Simulation summary

Q: What does r²SCAN-L give for Mn3Ge (space group I4/mmm) (remark: doubtful: it includes the strain energy of another functional's geometry)?
A: The E_form is -0.16 eV per atom.

Q: What does SevenNet-l3i5 (machine-learned potential) give for tetragonal MnPtCo2 (space group P4/mmm, #123)?
A: The average volume per atom is 12.6 Å3/atom.